Crystal, Theory, Remark, Site-to-site jump frequency per path along the easiest direction at 25 °C [s⁻¹], Site-to-site jump frequency per path along the easiest direction at 100 °C [s⁻¹], Site-to-site jump frequency per path along the easiest direction at 250 °C [s⁻¹], Site-to-site jump frequency per path along the easiest direction at 400 °C [s⁻¹]
a single Mo adatom on Pt(111) under 1.5% of biaxial compression, transition-state theory on PBEsol with r2SCAN+rVV10's prefactor, not checked against measurements, 1.3e+08, 1.2e+09, 1.6e+10, 6.4e+10